When a Zn atom (with a share of the trapped electrons; neighbours O at 1.99, 1.99 and 2.19 Å; nearest metal In at 2.55 Å; 1.61 Å from the defect) at an O vacancy holding one H (charge -1; as H on metal; the missing O was bonded to 3 In and 1 Zn; nearest metals Zn at 1.6 Å, In at 1.9 Å, In at 2.4 Å, In at 2.4 Å and Ga at 3.5 Å) in amorphous InGaZnO4 is calculated with r²SCAN (remark: a learned potential made the glass; metals trap two of the electrons, and in HSE06 such forms are almost never as stable as charge +1), the excess s-electron population in the atomic sphere over that of the same atom in the absence of the defect is 0.08.